{"formula": "ordered SnSe0.2Te0.8", "sg": "R-3m, No. 166", "xc": "HSE06", "remark": "doubtful: the gap is so narrow that the bands may be crossed or inverted", "computed band gap [eV]": 0.11}
{"formula": "KNa2P", "sg": "Pmmn, No. 59", "xc": "PBEsol", "remark": "doubtful: the gap is so narrow that the bands may be inverted", "hole mass (harmonic mean over directions) [m_e]": 0.224}
{"formula": "Bi4As2Se3", "sg": "P-3m1, No. 164", "case": "ε = -3% along [1-100], all other strain components zero", "xc": "SevenNet-l3i5+D3(BJ) (machine-learned potential)", "energy relative to the unstrained cell [meV/atom]": 6.922, "uniaxial stress, positive in tension [GPa]": -2.821}
{"formula": "ordered In0.5Al0.5N", "sg": "Pmn2_1, No. 31", "case": "-1.6% uniaxial deformation along [010]", "xc": "PET-MAD-S 1.6 (machine-learned potential)", "volume [Å³/atom]": 12.6}
{"formula": "ordered Al1.5Ga0.5O3", "sg": "Pc, No. 7", "case": "ε = +2% along [010], all other strain components zero", "xc": "r²SCAN", "energy relative to the unstrained cell [meV/atom]": 4.813, "uniaxial stress, positive in tension [GPa]": 8.716}
{"formula": "Bi3SbO2S4", "sg": "Cm, No. 8", "xc": "HSE06", "computed smallest direct gap [eV]": 2.172}
{"formula": "YLuNi2Sb2", "sg": "P-4m2, No. 115", "xc": "PBEsol", "volume [Å³/atom]": 20.1}
{"formula": "KRb3H4Po4", "sg": "Imm2", "xc": "PBEsol", "remark": "without LO-TO splitting", "highest zone-center phonon [cm-1]": 3962}
{"formula": "W2TiS5Te", "sg": "Cm, No. 8", "xc": "B3LYP+SOC", "computed smallest direct gap [eV]": 1.044}
{"formula": "Hf2Cu3Ga", "sg": "R-3m, No. 166", "xc": "PET-OMat-S (machine-learned potential)", "formation energy [eV/atom]": -0.22}
{"formula": "BaMgCu2", "sg": "R-3m, No. 166", "xc": "HSE06", "elastic constant C13 [GPa]": 16.06, "elastic constant C33 [GPa]": 50.34, "elastic constant C44 [GPa]": 11.16, "Poisson's ratio (Hill average)": 0.315, "longitudinal speed of sound in a polycrystal [km/s]": 3.373, "transverse speed of sound in a polycrystal [km/s]": 1.754}
{"formula": "TiVW2", "sg": "P4/mmm", "xc": "HSE06", "lowest optical phonon at the zone centre (negative if imaginary) [cm⁻¹]": 80.47}
{"formula": "Ti4AuSnC2", "sg": "P-6m2, No. 187", "xc": "PBEsol", "bulk modulus [GPa]": 162}
{"formula": "ilmenite-type lithium metaarsenate", "xc": "r²SCAN", "computed band gap [eV]": 4.55}
{"formula": "MgCdZn2SeS3", "sg": "Cm, No. 8", "xc": "HSE06", "computed band gap [eV]": 2.89}
{"formula": "V5Ni", "sg": "Cmmm", "case": "at 6 GPa", "xc": "r²SCAN", "density of states within about 0.2 eV of the Fermi level [states/eV per atom]": 1.134}